Simulation summary

## fluorinated bixbyite-type In$_{2}$O$_{3}$(111) with 3.4 F atoms/nm² in bridge sites, surface In atom (bonded to 5 O, and to O of the adsorbate; 1.5 Å below the adsorbate-free surface's top heavy atom; one of 2 alike) beside reacted HCOOH (split into CHO2 (on In) and H (on O)), coverage 0.56 per nm²
r²SCAN+rVV10 results
remark: other products may be lower
shortest In–O bond: 2.11 angstrom
distance from In to its farthest bonded O neighbor: 2.30 angstrom
r(In_surf–O_ads): 2.21 angstrom